Simulation summary

| formula | symmetry | case | functional | result |
|---|---|---|---|---|
| KRbAg2O4 | Amm2 | - | MACE-MPA-0 (machine-learned potential) | Voigt–Reuss–Hill shear modulus 14.33 GPa; modulus of elasticity (Hill average) 37.28 GPa; maximum phonon frequency at Γ (simulation cell) 528.0 1/cm; formation energy referenced to the Cmcm phases of RbAgO$_{2}$ and KAgO$_{2}$ 1.939 meV/atom; ν$_{VRH}$ 0.301; polycrystalline P-wave velocity 3.566 km s⁻¹ |
| orthorhombic Ni$_{2}$PO$_{5}$ | Fddd | carbon-on-phosphorus substitution, on 1 of 4 sublattice sites | PBEsol | density of electronic states g(E) within roughly 0.4 eV on either side of the Fermi level 0.428 states/eV per atom; net magnetic moment of the simulation cell (spin only) 0.003 μB; maximum spin magnetic moment on a single atom 1.127 μB |
| YRu4Sn6 | I-42m | Bi substituting for Sn (site 1 of 2), 1 in 18 | r²SCAN | substitution energy E$_{sub}$ 0.32 eV |
| hexagonal LaFe$_{3}$Ge$_{2}$ | P6$_{3}$/mmc | indium-on-germanium substitution, on 1 of 12 sublattice sites | PBEsol | unit-cell parameter a 4.013 Å; c-axis lattice parameter 14.07 Å; average bond length at the dopant site (4 nearest neighbors) 2.557 Å; relative change in mean atomic volume 1.595 % |